First-principles data

formula & space group & method & result \\
\hline
Mg3TiRh4 & P4/mmm & DFT-r2SCAN & bulk elastic modulus 149 GPa \\
Li2Fe2Cl7 & C2/m & r2SCAN+U+rVV10 & V/N 29 Å³ per atom \\
Y2MnB6 & Pbam & DFT-r2SCAN & enthalpy of formation -0.6 eV per atom \\
Sr2InMoO6 & I4/mmm & r2SCAN+U & V/N 13 Å³ per atom \\
CaCo2GeP & I4mm & DFT-r2SCAN & closest Co–P contact distance 2.20 Å; closest Co–Ge contact distance 2.32 Å; closest Ca–Ge contact distance 3.05 Å \\
CsNa2BSe3 & Pmmn & r2SCAN+rVV10 shifted to the HSE06 gap & E_onset (direct absorption, α = 1/μm) 3.59 eV; computed absorption threshold measured from the band-gap energy 0.72 eV; E_onset (direct absorption, α = 10/μm) 3.89 eV; direct absorption coefficient at 589 nm 0.00 per μm; photovoltaic efficiency limit of a 0.5 μm film from direct optical transitions 1.6 % \\
MgZnGa2 & Pnma & DFT-r2SCAN & main component Vzz of the EFG tensor at Mg 0.40 ×10²¹ V/m²; EFG asymmetry parameter η at the Mg site 0.41; size of the Mg NMR quadrupolar coupling CQ 1.93 MHz; highest zero-field quadrupole resonance frequency of the Mg nuclei 0.561 MHz; main component Vzz of the EFG tensor at Zn -1.77 ×10²¹ V/m²; EFG asymmetry parameter η at the Zn site 0.37 \\
TbAu2In & Fm-3m & DFT-r2SCAN & interband ε2 at 0.5 eV 21; interband ε2 at 0.75 eV 51; interband ε2 at 1 eV 46; interband ε2 at 1.25 eV 38; interband ε2 at 1.5 eV 33; interband ε2 at 2 eV 10 \\
ZrV2Al5 & I4/mmm & DFT-r2SCAN & interband ε2 at 0.5 eV 67; interband ε2 at 0.75 eV 48; interband ε2 at 1 eV 29; interband ε2 at 1.25 eV 24; interband ε2 at 1.5 eV 25; interband ε2 at 2 eV 22 \\
Y3Ir2PdAl3 & P-62m & DFT-r2SCAN & N_4d(EF) of Y in states/(eV·Y atom) 0.61; N_5d(EF) of Ir in states/(eV·Ir atom) 0.39; N_4d(EF) of Pd in states/(eV·Pd atom) 0.16; N_3p(EF) of Al in states/(eV·Al atom) 0.47 \\
Nb12PtGa3 & Pmmm & DFT-r2SCAN & 450 nm reflectance 57 %; 550 nm reflectance 63 %; 633 nm reflectance 65 %; 650 nm reflectance 65 % \\
K2LaBiTe4 & P2/m & r2SCAN+rVV10 & closest Bi–Te contact distance 3.17 Å; closest La–Te contact distance 3.22 Å; closest K–Te contact distance 3.49 Å \\